Formula & Symmetry & Case & Theory & Remark & Result \\
\hline
BaNiGa2 & Cmcm, no. 63 & Ni-site Ag, 1 in 8 & HSE12 & - & density of electronic states g(E) within roughly 0.4 eV on either side of the Fermi level 0.390 states/eV per atom \\
Ni5Al3 & Cmmm, no. 65 & - & r2SCAN+rVV10 & - & density of electronic states g(E) within roughly 0.4 eV on either side of the Fermi level 0.437 states/eV per atom \\
In5AlN3As3 & Cm & Se substituting for As (site 2 of 3), 1 in 9 & r2SCAN+SOC & - & density of electronic states g(E) within roughly 0.4 eV on either side of the Fermi level 0.087 states/eV per atom \\
Ba2TiFeO6 & Fm-3m, no. 225 & Ti-site vanadium, 1 in 4 & GAM & - & density of electronic states g(E) within roughly 0.4 eV on either side of the Fermi level 0.252 states/eV per atom; spin polarisation of the electronic states near the Fermi level 40.71 %; total spin magnetic moment of the cell 17 Bohr magnetons; highest spin moment of any atom 3.696 Bohr magnetons \\
MoSi3C4 & Pmm2, no. 25 & neutral Si monovacancy (site 2 of 2), 32-atom cell & GGA-PBEsol & - & density of electronic states g(E) within roughly 0.4 eV on either side of the Fermi level 0.379 states/eV per atom \\
TiFe3C & Pm-3m, no. 221 & Ti-site W, 1 in 8 & DFT-LDA & - & density of electronic states g(E) within roughly 0.4 eV on either side of the Fermi level 0.650 states/eV per atom \\
Pt & I4/mmm, no. 139 & Au at a substitutional site, 1 in 32 & rMS-RPBEl & - & density of electronic states g(E) within roughly 0.4 eV on either side of the Fermi level 1.049 states/eV per atom \\
AgSnBi & R-3m, no. 166 & - & r²SCAN & - & density of electronic states g(E) within roughly 0.4 eV on either side of the Fermi level 0.272 states/eV per atom \\
TiPdGe & P-62m, no. 189 & Ge-site Pb (next to 6 Pd and 3 Ti), 11.1% Pb & GGA-PBEsol & doubtful: the average over energy may be far from the value at the Fermi level itself, and can even change the other way & density of electronic states g(E) within roughly 0.4 eV on either side of the Fermi level 0.639 states/eV per atom \\
TiMo3Se3Te5 & P1, no. 1 & neutral Te monovacancy (site 1 of 5), 24-atom cell & r²SCAN & - & density of electronic states g(E) within roughly 0.4 eV on either side of the Fermi level 0.476 states/eV per atom \\
Ba3Ru2ZnO9 & P-3m1, no. 164 & neutral Ru monovacancy, 30-atom cell & SCAN & - & density of electronic states g(E) within roughly 0.4 eV on either side of the Fermi level 0.645 states/eV per atom \\
Y3As2Bi & P-3m1, no. 164 & neutral Bi monovacancy, 24-atom cell & HSEsol & - & density of electronic states g(E) within roughly 0.4 eV on either side of the Fermi level 0.246 states/eV per atom \\
MgPd14In & P4/mmm, no. 123 & neutral Pd monovacancy (site 3 of 5), 32-atom cell & GGA-PBEsol & - & density of electronic states g(E) within roughly 0.4 eV on either side of the Fermi level 1.210 states/eV per atom \\
V6MoSi & Pm-3 & - & LAK & - & density of electronic states g(E) within roughly 0.4 eV on either side of the Fermi level 0.837 states/eV per atom \\
Sn3GeSi2 & Cm & - & r²SCAN & - & density of electronic states g(E) within roughly 0.4 eV on either side of the Fermi level 0.057 states/eV per atom \\
YZrSe3 & P-1, no. 2 & - & HSE & - & density of electronic states g(E) within roughly 0.4 eV on either side of the Fermi level 0.392 states/eV per atom \\